* northupite (Na₃Mg(CO₃)₂Cl): r2SCAN static dielectric constant 5.6
* AgBS₂O₈ (P4/ncc): r2SCAN static dielectric constant 9.6